First-principles data

| formula | symmetry | method | result |
|---|---|---|---|
| Ca2Cu3 | Cmce | DFT-r2SCAN | electric field gradient Vzz at Ca -1.91 ×10²¹ V/m²; electric field gradient asymmetry η at the calcium nucleus 0.84; absolute value of the nuclear quadrupole coupling constant of calcium 1.88 MHz; Ca NQR frequency ν_NQR (highest line) 0.373 MHz |
| CaH2P4O12 | P21/c | DFT-r2SCAN | computed band gap 6.60 eV |